Simulation summary

## gaseous AsHMe2, name: dimethylarsine
ωB97X-D3(BJ) results
As-H distance (center to ligand): 1.521 Å
As-C distance (center to ligand): 1.964 Å
C-As-C angle: 97 degrees
C-As-H angle: 96 degrees

## gaseous AsH2(SH), name: (sulfanyl)arsine
ωB97X-D3(BJ) results
As-H distance (center to ligand): 1.517 Å
As-S distance: 2.230 Å
H-As-H angle: 93 degrees
H-As-S angle: 96 degrees